| Compound | Space group | Method | Nearest neighbours (Si–Te) [Å] | Nearest neighbours (Fr–Te) [Å] |
|---|---|---|---|---|
| Fr2SiTe3 | #12 | r²SCAN+rVV10 | 2.46 | 3.81 |